Crystal  Symmetry  Theory  Density ρ [g cm⁻³]  experiment
BeAl₂O₄  R32  r2SCAN meta-GGA  2.19  BeAl2O4 (chrysoberyl, orthorhombic, Pnma): density 3.6997 g/cm³ (X-ray)
Li₂ZnUO₄  Cm  r2SCAN+U  7.02  -